DFT results

α-cristobalite SiO2(101) with 4.9 single silanols per nm², those unreacted O-H bonds that were held in place (4 per cell) around the step O-Hf(C5H5)2Cl* + H2O → O-Hf(C5H5)2(OH)* + HCl (earlier: HfCp2Cl2 binds at O-H and loses Cl as HCl), 1.6 nm² cell by finite-field PBEsol (remark: not checked against measurements; another conformer than in r2SCAN+rVV10; each bond is taken as a local mode) => summed infrared intensity of their stretches (before the step, field normal to the surface) 105 km/mol